Simulation summary

In2Ga5As2Sb5 [No. 8], biaxial ε∥ = +1%, (100) plane
functional: DFT (PBEsol)
unit cell dimension a: 18.62 Å
cell length b: 4.360 Å
unit cell dimension c: 10.68 Å
ρ: 5.516 g cm⁻³
average nearest-neighbor distance: 2.592 Å
shortest bond length from Ga to its first coordination sphere: 2.484 Å

Hf2Zr2CN2 [R3m], +1.5% biaxial strain in the (0001) plane
functional: SevenNet-l3i5 (machine-learned potential)
cell volume per atom: 14 Å^3/atom